r²SCAN-D4//ωB97X-D3(BJ) run on the gas-phase dissociative electron attachment e⁻ + CH2=CMeCOOMe → CH3C(CH2)CO2 + CH3⁻, parent molecule: methyl methacrylate (remark: not checked against measurements) finished: thermochemical threshold energy at 0 K = 3.31 eV
B2GP-PLYP-D3(BJ)//ωB97X-D3(BJ) run on the gas-phase dissociative ionization e⁻ + BHFCl → BHF + Cl⁺ + 2 e⁻ (remark: not checked against measurements) finished: thermochemical threshold energy at 0 K = 18.11 eV
one-shot HSE06 on r²SCAN+rVV10 orbitals and geometries run on M-phase (P21/c) ZrO2 (110) film with 8 layers of metal ions and vacuum on both sides, surface oxygen replaced by fluorine (2 F per O), 3 O exchanged per side per 39 Å² (remark: this method missed its lab check; the k-mesh can miss a band edge) finished: ionisation energy (from the bulk band edge, mean of both faces) = 10.45 eV
rev-vdW-DF2//r²SCAN+rVV10 run on OH-terminated α-quartz SiO2(0001) (9.7 geminal OH per nm²) after uptake of 0.7 HCl per nm², reaction HCl(g) → HCl(surface, split or whole), 1.44 nm² surface cell (remark: not checked against measurements) finished: mean reaction energy (from zero up to this coverage) = -0.29 eV
transition-state theory with Eckart tunneling on ωB97M-V//ωB97X-D3(BJ) run on gas-phase reaction MoOF4 + HOSiH2OSiH2OH → MoO(OSiH2OSiH2OH)F3 + HF, path: proton relay through the neighboring OH; second reactant: a molecular model of a pair of neighbouring silanols; surface modeled: silica (remark: not checked against measurements; the direct proton transfer may be lower; overstated, as the saddle lies below the reactants) finished: log10 of the reaction probability per collision (100 °C, high-pressure limit) = -6.6, log10 of the reaction probability per collision (200 °C, high-pressure limit) = -6.8, log10 of the reaction probability per collision (300 °C, high-pressure limit) = -6.8, log10 of the reaction probability per collision (400 °C, high-pressure limit) = -6.9
PBEsol ΔSCF on r²SCAN+rVV10 geometries run on pristine tantalum (110) substrate, C atom (in C8H10O2Ru; bonded to O and Ru, and to 3 Ta of the surface; one of 2 alike) of the adsorbed product of the step Ru(dmbd)(CO)3 → Ru(dmbd)(CO)2* + CO* (dmbd = 2,3-dimethylbutadiene), adsorption density 0.81 nm⁻² (remark: its lab check passed, but had no case like this; the product may have lower forms) finished: core-level C 1s binding energy (from the Fermi level, calibrated to one measured line) = 284.66 eV
scalar-relativistic Hartree-Fock run on pair of neutral Fe and Pt atoms in vacuum, lowest-energy state found, with respect to the isolated atoms (remark: not checked against measurements; lacks spin-orbit coupling, which matters here) finished: interaction energy (1.6 Å apart) = 10.99 eV, interaction energy (1.8 Å apart) = 4.111 eV, interaction energy (2 Å apart) = 1.164 eV
HSE06 ΔSCF on r²SCAN geometries run on beta-Ga2O3, Ge_Ga–V_O pair, charge +1, on the O site with 3 Ga at 1.84 to 1.94 Å and the Ga site with 4 O at 1.84 to 1.87 Å, atom: O with 1 Ge at 1.84 Å and 2 Ga at 1.88 to 2.00 Å, 1.8 Å from the defect (remark: such values missed their lab check) finished: core-level O 1s binding-energy shift (relative to the same site in the perfect crystal) = 0.54 eV, core-level O 1s binding-energy shift (relative to the mean over O's sites in the perfect crystal) = 0.67 eV